Within PET-MAD-S 1.6 (machine-learned potential), Sb2Ga2STe3Se2 (space group Cm) (remark: doubtful: it includes the strain energy of another functional's geometry) is found to have an alloy formation enthalpy from the Cm parent compounds Sb2Ga2SSe5 and Sb2Ga2STe5 of 17.92 meV per atom.